1. Mo<sub>4</sub>S<sub>5</sub>Se<sub>2</sub>Te, neutral Te on the Se site (site 2 of 2) in a sheet, cell size N<sub>atoms</sub> = 36: DFT-PBEsol (remark: doubtful) E<sub>vac</sub> − E<sub>VBM</sub> 5.25 eV
2. ordered InCl<sub>0.6</sub>I<sub>0.4</sub>(0 1 0) surface [C2/m, monoclinic], 7.2-Å-thick slab: DFT-HSE06 (remark: doubtful: the cell's symmetry or starting geometry may have kept it from a lower structure) E<sub>vac</sub> − E<sub>VBM</sub> 5.54 eV
3. Ca<sub>2</sub>MnI<sub>6</sub>, neutral I vacancy in a sheet, cell size N<sub>atoms</sub> = 36: DFT-HSE06 E<sub>vac</sub> − E<sub>VBM</sub> 2.94 eV
4. CsKZn<sub>2</sub>As<sub>2</sub>(11-20) surface [P-3m1, trigonal], 6.3-Å-thick slab: HSE12 E<sub>vac</sub> − E<sub>VBM</sub> 4.15 eV
5. MgSnO<sub>2</sub>(0 1 0) surface [Ama2, orthorhombic], 9.3-Å-thick slab: DFT-HSE06 E<sub>vac</sub> − E<sub>VBM</sub> 4.75 eV
6. Cs3Ag2Cl3Br2 [I4/mmm], (100) surface, 10.2 Å film: DFT (LDA) E<sub>vac</sub> − E<sub>VBM</sub> 5.16 eV
7. scandium(III) selenide [P-3m1, trigonal], atomically thin sheet, 3 layers thick: DFT (LDA) E<sub>vac</sub> − E<sub>VBM</sub> 6.44 eV
8. BiSb<sub>2</sub>GaSe<sub>6</sub> [Cm, monoclinic], atomically thin sheet, 2 layers thick: rVV10 (remark: doubtful) E<sub>vac</sub> − E<sub>VBM</sub> 5.56 eV
9. calcium hydride iodide [P4/nmm, tetragonal], atomically thin sheet, 2 layers thick: TASK E<sub>vac</sub> − E<sub>VBM</sub> 6.90 eV
10. Ba2SeTe [Pmmn], (100) surface, 11.9 Å film: DFT-HSE06 E<sub>vac</sub> − E<sub>VBM</sub> 4.33 eV
11. CaScCuSe<sub>3</sub>(0 0 1) surface [P2<sub>1</sub>/m, monoclinic], 16.9-Å-thick slab: r2SCAN+D3(BJ) E<sub>vac</sub> − E<sub>VBM</sub> 5.01 eV
12. BaBF<sub>5</sub>(1 0 0) surface [Pmn2<sub>1</sub>, orthorhombic], 7.4-Å-thick slab: DFT-HSE06 E<sub>vac</sub> − E<sub>VBM</sub> 9.54 eV
13. K<sub>2</sub>CuCoH<sub>6</sub>(11-20) surface [P-3m1, trigonal], 8.3-Å-thick slab: DFT-HSE06 E<sub>vac</sub> − E<sub>VBM</sub> 4.10 eV
14. NaReO4 [I41/a], (001) surface, 11.5 Å film: DFT-PBEsol E<sub>vac</sub> − E<sub>VBM</sub> 8.01 eV
15. Mg<sub>2</sub>Cd<sub>3</sub>STe<sub>4</sub>(11-20) surface [R3m, rhombohedral], 6.7-Å-thick slab: TM E<sub>vac</sub> − E<sub>VBM</sub> 5.50 eV
16. Cs<sub>2</sub>NH<sub>5</sub>(0 1 0) surface [Cm, monoclinic], 10.9-Å-thick slab: DFT-PBEsol E<sub>vac</sub> − E<sub>VBM</sub> 3.14 eV
17. NaTl<sub>2</sub>CrCl<sub>6</sub>(10-10) surface [P-3m1, trigonal], 17.9-Å-thick slab: HSE12s E<sub>vac</sub> − E<sub>VBM</sub> 7.59 eV
18. Hf3TiS4Se4 [Cm], sheet, 1 layer: r2SCAN+D3(BJ) E<sub>vac</sub> − E<sub>VBM</sub> 6.02 eV
19. In2GaAlSe6 [C2/c], (001) surface, 5.3 Å film: DFT-r2SCAN E<sub>vac</sub> − E<sub>VBM</sub> 5.78 eV
20. CdSiPAs [Cc], (010) surface, 12.2 Å film: DFT-HSE06 E<sub>vac</sub> − E<sub>VBM</sub> 5.70 eV
21. CsSnS3, (110) film, about 7 Å thick, with O for the outermost S: HISS E<sub>vac</sub> − E<sub>VBM</sub> 5.78 eV
22. β-PtO2 [Pnnm], (100) surface, 13.4 Å film: HISS E<sub>vac</sub> − E<sub>VBM</sub> 7.97 eV
23. CoRhF<sub>6</sub>(11-20) surface [R-3, rhombohedral], 7.4-Å-thick slab: DFT-HSE06 E<sub>vac</sub> − E<sub>VBM</sub> 8.96 eV
24. orthorhombic cadmium metastannate(1 0 0) surface, 5.6-Å-thick slab: DFT-HSE06 E<sub>vac</sub> − E<sub>VBM</sub> 6.97 eV
25. Hg<sub>3</sub>S<sub>2</sub>Se(11-20) surface [P3m1, trigonal], 4.2-Å-thick slab: WC E<sub>vac</sub> − E<sub>VBM</sub> 5.41 eV
26. Sr<sub>2</sub>SnI<sub>6</sub> [C2/m, monoclinic], atomically thin sheet, 1-layer-thick film: optB86b-vdW E<sub>vac</sub> − E<sub>VBM</sub> 6.28 eV
27. In4N3As [P3m1], (11-20) surface, 3.7 Å film: DFT-PBEsol E<sub>vac</sub> − E<sub>VBM</sub> 5.36 eV
28. ZrNbNO<sub>3</sub>(1 0 0) surface [P2<sub>1</sub>, monoclinic], 5.0-Å-thick slab: DFT-PBEsol E<sub>vac</sub> − E<sub>VBM</sub> 6.94 eV
29. MgBe<sub>2</sub>N<sub>2</sub>(10-11) surface [P-3m1, trigonal], 13.6-Å-thick slab: WC E<sub>vac</sub> − E<sub>VBM</sub> 4.05 eV
30. CdZnS2 [Pna21], (100) surface, 10.2 Å film: DFT-HSE06 E<sub>vac</sub> − E<sub>VBM</sub> 6.59 eV
31. RaMg<sub>2</sub>S<sub>3</sub>(0 1 0) surface [Immm, orthorhombic], 10.4-Å-thick slab: DFT-HSE06 E<sub>vac</sub> − E<sub>VBM</sub> 5.49 eV
32. LaFAt<sub>2</sub> [R3m, rhombohedral], atomically thin sheet, 3 layers thick: r2SCAN+D3(BJ) (remark: doubtful: the result may have an error that comes from the set-up or the analysis) E<sub>vac</sub> − E<sub>VBM</sub> 5.98 eV